DFT results

When the As_Al defect near the Al₂O₃/In₀.₅Ga₀.₅As(001) interface with cation termination (1.5 Å into the amorphous Al2O3 from interface 1, the upper cation-terminated (001) face of In0.5Ga0.5As against Al2O3, at a site bonded to 4 O) is calculated with DFT-HSE06 (remark: one site in one model; one charge is only metastable; not converged with the cell's size; this method missed its lab check), the defect transition level (0/-1) above EV of In₀.₅Ga₀.₅As is 1.54 eV, the trap level (0/-1) below EC of In₀.₅Ga₀.₅As is -1.02 eV, the Fermi level above the amorphous Al₂O₃ VBM at which charge states 0 and -1 have equal formation energy is 3.84 eV and the thermodynamic transition level (0/-1), energy below the conduction band minimum of amorphous Al₂O₃ is 1.60 eV.